Computed values

MoAs2 [C2/m], molybdenum-site calcium (Ca_Mo), 1 in every 12 substituted | r²SCAN | DOS within ~0.4 eV of EF: 0.365 states/eV per atom
AcBr2I [Cmcm] | DFT-LDA | calculated largest energy gap near the Fermi level: 2.685 eV | calculated E_LUMO − E_HOMO: 2.685 eV
Cd4HgTe5 [I-4m2], (100) surface, 4.6 Å film | HSE | electron affinity: 3.4 eV
Co3InAu2Ni10 [Pmmm] | PET-OMat-S (machine-learned potential) | ΔHf: 0.1 eV per atom